Compound, Symmetry, System, Functional, Remark, Result, observed
FeCo2Ga, Fm-3m, at 6 GPa, DFT-LDA, -, electronic density of states near the Fermi level (within about 0.2 eV) 0.391 states/eV per atom; average Fermi velocity 4.661 10⁵ m/s; spin polarization P close to the Fermi level 11.63 %; largest single-site spin moment (m_max) 2.612 μB, -
MoRu6, C2/m, -2.4% biaxial strain in the (001) plane, r2SCAN meta-GGA, -, longest center-to-vertex distance in the Mo coordination polyhedron 2.748 Å; strain along the (001) plane normal 2.194 %, -
Hf3Co3Cu4, P3m1, -, PET-OMat-S (machine-learned potential), -, C44 31.85 GPa; Poisson's ratio (Hill) 0.397; longitudinal wave speed cL in a polycrystal 3.678 km s⁻¹; polycrystalline transverse sound velocity 1.523 km s⁻¹; θD from the mean sound velocity 208.5 K, -
M-Nb2O5, I4/mmm, -2% uniaxial strain along [110], HSE06 hybrid DFT, -, calculated energy gap 2.7 eV, unstrained Nb2O5 (phase not stated): band gap = 3.4 eV (approximate)
Co2PdPtNi5, P-1, P-1 order with 100% unlike pairs, r2SCAN meta-GGA, -, calculated energy gap 0.0 eV, -
P2S3, Pnma, -, r2SCAN+D3(BJ), doubtful, spectral reflectance at 589 nm 42.13 %; 589 nm refractive index 4.449; extinction coefficient k at 589 nm 1.030, -
ZrCoSi3, Cmmm, -, DFT (PBEsol), without LO-TO splitting, highest optical phonon frequency at Γ 518 cm-1, -
CsBiSSe, R3m, -1.6% biaxial strain in the (0001) plane, DFT (PBEsol), -, strain energy 3.282 meV atom⁻¹; average in-plane stress (tensile positive) -1.072 GPa, -
Mo3Ru3Ga2, R3m, +3% biaxial strain in the (0001) plane, DFT (PBEsol), -, electronic density of states near the Fermi level (within about 0.2 eV) 0.453 states/eV per atom; strain energy 30.05 meV atom⁻¹; average in-plane stress (tensile positive) 10.83 GPa, -
InGa6As3Sb4, R3m, -3% biaxial strain in the (0001) plane, r2SCAN meta-GGA, -, cell volume per atom 26 Å3/atom, -
Sr3TiFe2O9, P4/mmm, -, rSCAN, doubtful: it includes the strain energy of another functional's geometry, formation energy -2.7 eV atom⁻¹, -
C25H23NS, C2, -, DD-r2SCANH, -, calculated energy gap 3.7 eV, -
ordered Zn0.6Hg0.4S0.8Te0.2, Imm2, -0.8% biaxial strain in the (001) plane, PET-MAD-S 1.6 (machine-learned potential), -, strain energy 0.549 meV atom⁻¹; average in-plane stress (tensile positive) -0.481 GPa, -
NiPd2CuSn4, C2/m, -, HISS, -, calculated energy gap 0.0 eV, -
TaCr2MnO8, Cm, -, r2SCAN meta-GGA, -, formation energy -2.4 eV atom⁻¹, -
In2Ga2BAs5, Cm, -2% uniaxial strain along [100], r2SCAN meta-GGA, -, calculated Eg^dir 0.571 eV, -
In3As2Sb, P-3m1, -1.2% uniaxial strain along [0001], r2SCAN meta-GGA, -, a-axis lattice constant 4.080 Å; unit-cell parameter c 10.26 Å; mass density 6.917 g/cm^3; average nearest-neighbor distance 2.859 Å; shortest Sb nearest-neighbour distance 3.067 Å; longest center-to-vertex distance in the Sb coordination polyhedron 3.067 Å, -
MgWN2, P63/mmc, -1% biaxial strain in the (0001) plane, HSE06 hybrid DFT, -, cell volume per atom 9 Å3/atom, -
perovskite SrVO3, -, +2.25% shear strain between [110] and [001], r2SCAN meta-GGA, -, electronic density of states near the Fermi level (within about 0.2 eV) 0.292 states/eV per atom; spin polarization P close to the Fermi level 92.30 %; largest single-site spin moment (m_max) 0.882 μB; strain energy 2.246 meV atom⁻¹; τ 2.834 GPa, -
PbHgTe2, P4/mmm, -, vdW-DF2, -, electronic density of states near the Fermi level (within about 0.2 eV) 0.740 states/eV per atom, -
Zn2CdHg4STe6, Cm, -, SOGGA11-X, -, calculated Eg^dir 2.218 eV, -
MgAlAsSe, R3m, -, DFT (PBEsol), -, calculated energy gap 1.8 eV, -
MgScZn, P4/nmm, -, r2SCAN meta-GGA, -, cell volume per atom 20 Å3/atom, -
Ti2Cu3, I4/mmm, -1% biaxial strain in the (001) plane, HSE06 hybrid DFT, "doubtful: the k-mesh, or the interpolation on it, may be too coarse", largest single-site spin moment (m_max) 0.570 μB, -
InGa2AlP4, P-42m, -, HLE17, -, calculated Eg^dir 1.953 eV, -
VCr7, I4/mmm, at 6 GPa, DFT (PBEsol), -, cell volume per atom 11 Å3/atom, -
MnPt2Co3, C2/m, -, HSE06 hybrid DFT, doubtful: the cell isn't fully relaxed, cell volume per atom 14 Å3/atom, -
CrCoPt2, P4/mmm, "+4.5% biaxial strain in the (001) plane, other dimensions held", PBEsol+DMFT, -, largest screened d-shell local moment in the paramagnetic phase 3.668 μB; largest instantaneous d-electron local moment 3.880 μB, -
ReFeCoGe, F-43m, -, r2SCAN meta-GGA, -, C12 234.2 GPa; C44 113.3 GPa; largest single-site spin moment (m_max) 1.808 μB; Poisson's ratio (Hill) 0.392, -
Sc3Au2Al4, C2/m, on the lattice of Sc3Au2Ga4, PBEsol+D3(BJ)-ATM, -, electronic density of states near the Fermi level (within about 0.2 eV) 0.633 states/eV per atom, -
Co3Pd2, P4/mmm, on the lattice of Co3Ni2, r2SCAN meta-GGA, -, electronic density of states near the Fermi level (within about 0.2 eV) 0.680 states/eV per atom; spin polarization P close to the Fermi level -63.02 %; Hill-averaged shear modulus GH 149.6 GPa; Young's modulus (Voigt–Reuss–Hill average) 400.8 GPa; C11 782.8 GPa; C12 187.6 GPa, -
ordered SnSe0.5Te0.5, Cm, on the lattice of Pb2SeTe, HSE06 hybrid DFT, -, photon energy at which the absorption coefficient reaches 10 μm⁻¹ 1.528 eV; spectral reflectance at 589 nm 50.55 %; 589 nm refractive index 5.298; extinction coefficient k at 589 nm 1.785; 193 nm refractive index 0.942; extinction coefficient k at 193 nm 1.950, -